| Formula | Space group | Case | Theory | Remark | Defect formation energy [eV] |
|---|---|---|---|---|---|
| rock-salt SnSe | Fm-3m | neutral interstitial O (O<sub>i</sub>), 32-atom supercell, Sn-rich conditions | DFT (PBE) | doubtful | -0.62 |